First-principles data

Compound & Symmetry & System & Method & Calculated E_g [eV] \\
\hline
TiSn3SSe7 & P3m1 & at 1 GPa & HSE06+D3(BJ) & 0.53 \\
GaIn3As2Sb2 & Pmm2 & -1% uniaxial strain along [010] & SCAN & 0.00 \\